First-principles data

Within HSE06 hybrid DFT, a freestanding sheet of BiBr3 (bismuth bromide) is found to have a calculated E_g^dir of 3.914 eV.
CdI2-type tin diselenide (biaxially strained by +1.2% in the (0001) plane) was studied in PBE0, where its calculated E_g^dir equals 1.779 eV. Experimentally, unstrained SnSe2 (CdI2 type, P-3m1) has a smallest direct gap of 1.97 eV (single crystal, 77 K, allowed direct transitions, optical absorption edge).
Within rVV10, ZnSn3O4 (P4mm) (pressure: 3 GPa) is found to have a calculated E_g^dir of 1.527 eV.
Within HSE06 hybrid DFT, InGaSc2N4 (P-42m) (lattice parameters set to InGaAl2N4 values) is found to have a calculated E_g^dir of 3.815 eV.